Calculated properties

In2Al2GaSb4As (space group Imm2)
functional: r2SCAN meta-GGA
formation energy from the elements: -0.26 eV per atom

Hf2Mo (space group I4/mmm)
functional: OFR2
remark: doubtful: it includes the strain energy of another functional's geometry
formation energy from the elements: 0.00 eV per atom

tetragonal CuTl₃As₂Se₂ (space group P4̄m2, no. 115)
functional: DFT (PBEsol)
formation energy from the elements: -0.01 eV per atom

tetragonal TiPtAl₅ (space group P4/mmm, no. 123)
functional: MS2
remark: doubtful: it includes the strain energy of another functional's geometry
formation energy from the elements: -0.53 eV per atom

chalcopyrite ZnGeAs₂
functional: PBEsol+D3(BJ)
formation energy from the elements: -0.08 eV per atom
measured: formation enthalpy = -73.2 kJ/mol

Sc2TiZnN (space group P4/mmm)
functional: N12
formation energy from the elements: -0.86 eV per atom

Rb2SnMg2Te4 (space group C2/m)
functional: PET-OMAD-S (machine-learned potential)
formation energy from the elements: -0.82 eV per atom

trigonal NbW₂Mo₂C₅ (space group P3m1, no. 156)
functional: DFT-LDA
remark: doubtful: it includes the strain energy of another functional's geometry
formation energy from the elements: -0.22 eV per atom

trigonal Ga₃Al₂BP₆ (space group P3m1, no. 156)
functional: BEEF-vdW
formation energy from the elements: -0.36 eV per atom

monoclinic Re₂MoS₃Se₂Te (space group Cm, no. 8)
functional: r2SCAN+rVV10
formation energy from the elements: -0.48 eV per atom

CsLiZnS2 (space group C2/c)
functional: mBEEF
formation energy from the elements: -1.24 eV per atom

orthorhombic La₃Y₃MgIn₂Al₃ (space group Imm2, no. 44)
functional: HSE06 hybrid DFT
formation energy from the elements: -0.47 eV per atom

tetragonal YHfZr₂ (space group P4/mmm, no. 123)
functional: mBEEF
formation energy from the elements: 0.18 eV per atom

tetragonal CuAgGaAlO₄ (space group I4̄, no. 82)
functional: GAM
formation energy from the elements: -1.32 eV per atom

orthorhombic SbN₂F₅ (space group Immm, no. 71)
functional: HSE06+D3(BJ)
formation energy from the elements: -1.70 eV per atom

cubic Zr₈CN (space group Fm3̄m, no. 225)
functional: DFT (PBEsol)
formation energy from the elements: -0.55 eV per atom

tetragonal PtNi₂Co₃ (space group P4/mmm, no. 123)
functional: vdW-DF-cx
remark: doubtful: it includes the strain energy of another functional's geometry
formation energy from the elements: 0.04 eV per atom

Ga5InN6 (space group P3m1)
functional: HSE06 hybrid DFT
remark: doubtful: it includes the strain energy of another functional's geometry
formation energy from the elements: -0.40 eV per atom

tetragonal PtNiAgAl₃ (space group P4mm, no. 99)
functional: DFT-LDA
formation energy from the elements: -0.59 eV per atom

tetragonal CuAuZnSiSe₄ (space group I4̄, no. 82)
functional: r2SCAN+SOC
remark: doubtful: it includes the strain energy of another functional's geometry
formation energy from the elements: -0.38 eV per atom

tetragonal Ti₂AlSn (space group I4̄m2, no. 119)
functional: optPBE-vdW
formation energy from the elements: -0.33 eV per atom

CuPt-ordered GaP₀.₅As₀.₅ (space group R3m, no. 160)
functional: DFT-LDA
formation energy from the elements: -0.34 eV per atom

rhombohedral ordered Rb₀.₈K₀.₂H (space group R3̄m, no. 166)
functional: AM05
remark: doubtful: it includes the strain energy of another functional's geometry
formation energy from the elements: -0.15 eV per atom

rhombohedral La₂SnN (space group R3̄m, no. 166)
functional: r2SCAN+D3(BJ)
formation energy from the elements: -1.14 eV per atom

tetragonal BaRhSi₃ (space group I4mm, no. 107)
functional: AM05
formation energy from the elements: -0.64 eV per atom

trigonal Al₃As₂Sb (space group P3m1, no. 156)
functional: DFT-LDA
remark: doubtful: it includes the strain energy of another functional's geometry
formation energy from the elements: -0.32 eV per atom

In3AlP2Sb2 (space group P3m1)
functional: r2SCAN meta-GGA
formation energy from the elements: -0.28 eV per atom

InTaO4 (space group Cmmm)
functional: RPA@r2SCAN
formation energy from the elements: -2.53 eV per atom

Al4AsSb3 (space group Pmm2)
functional: DFT-LDA
formation energy from the elements: -0.25 eV per atom

monoclinic ordered Ba₀.₃₇₅Sr₀.₆₂₅Ge₂ (space group Pm, no. 6)
functional: vdW-DF-C09
remark: doubtful: it includes the strain energy of another functional's geometry
formation energy from the elements: -0.61 eV per atom

trigonal MgZn₅S₄Te₂ (space group P3m1, no. 156)
functional: r2SCAN+SOC
remark: doubtful: it includes the strain energy of another functional's geometry
formation energy from the elements: -0.83 eV per atom

tetragonal RhAl₂In (space group I4̄m2, no. 119)
functional: SCAN
formation energy from the elements: -0.34 eV per atom